Se (selenium) [P3<sub>1</sub>21] was studied in r2SCAN+D3(BJ), where its calculated energy gap equals 0.66 eV. In the lab, it shows a band gap of 1.8 eV (grey (trigonal)).

Within HSE06@PBE, ordered BaHf<sub>0.5</sub>Zr<sub>0.5</sub>O<sub>3</sub> [P4/mmm] (at 1.5 GPa) is found to have a calculated energy gap of 5.21 eV.